compound, case, method, remark, Gibbs free energy change from the separated reactants to the product complex at 25 °C [kJ mol⁻¹]
the aqueous cleavage of the Si-O bond of SiF3-OSO2OH (a cluster model of SiO2 in sulfuric acid) by H3PO4, "3 further explicit waters, etchant at 1 mol/L, associative path", LC-ωPBE-D3(BJ)/SMD//B3LYP-D4, this method missed its lab check, -47.3
aqueous cleavage of the Si-H bond of Si-H on the dimer of a nine-atom cage cut from Si(100) and capped with H (a cluster model of silicon) by F⁻, "3 extra explicit H2O, [etchant] = 1 M, associative pathway", LC-ωPBE-D3(BJ)/SMD//B3LYP-D4, this method missed its lab check, 9.8
"aqueous reaction Si(NH2)3-NHSiH3 + H2F3⁻ (Si–N scission, SiN_x cluster model)", "3 extra explicit H2O, [etchant] = 1 M, associative pathway", PBE0-D3(BJ)/SMD//B3LYP-D4, this method missed its lab check, -67.2
"bond-breaking attack by aqueous HF, with H3O⁺ present, on the Al–O bond of the Al-silicate model cluster Al(OH)2(H2O)–OSi(OH)3", "3 more waters included explicitly, 1 mol dm⁻³ etchant with its components already associated, metal first takes up the new ligand", r²SCAN-D4/SMD//B3LYP-D4, "this method missed its lab check; includes the metal's uptake of water; the metal may hold too few waters; forms with a further bridge, which can be much lower, were left out", -45.0